Simulation summary

Crystal	Symmetry	Functional	net spin moment [Bohr magnetons per atom]
Li8PtO6	R-3	r2SCAN+rVV10	0.00